When the band of the C-C stretch of CH bonded to two C and Pt (mixed with the bend of CH bonded to two C and Pt; C-C stretch of CH3 bonded to C; the highest in wavenumber of 3 such; one mode per cell) at the reacting site after the step Pt(MeCp)Me3 → Pt(MeCp)Me2* + Me* on O/Ru(0001) at θ = 1/4 ML, hcp hollow sites, (2×2) (cell covering 1.0 square nanometres) is calculated with rev-vdW-DF2 (remark: not checked against measurements; the product may have lower forms), the integrated IR absorption intensity per cell, polarised along the surface normal is 12 km/mol.
We ran HSE06 ΔSCF on r2SCAN geometries on a metal with a share of the trapped electrons at an O vacancy holding one H (charge -1; with two electrons trapped on metals) in amorphous In-Ga-O with In:Ga = 1:2 (remark: not checked against measurements; a learned potential made the glass; some sites may ionize in a larger cell; some sites aren't minima in HSE06; some sites include a lasting rearrangement of the glass; most sites are probably less stable than at charge +1) and found that its site-to-site variation (1σ) in the In 3d core-level shift across the 28 sites where the atom in question is In is 0.29 eV.
When diffusion of O in bulk bcc Nb is calculated with RPBE (remark: the same calculation in r2SCAN missed its lab check), the energy of substitutional O relative to the lowest-energy O configuration there is 1.83 eV and the relative stability of the O interstitial (energy above the lowest-energy O state there) is 0.00 eV.
When polar o-HfO2 with 6.25% of the cations replaced by Mg and 3.12% of the O sites left vacant as compensation ((111)-oriented film at -2% biaxial strain, single Hf30Mg2O62 special quasirandom structure) is calculated with DFT-LDA (remark: not checked against measurements), the lattice constant a is 5.125 Å, the b is 4.954 Å and the lattice constant c is 4.975 Å.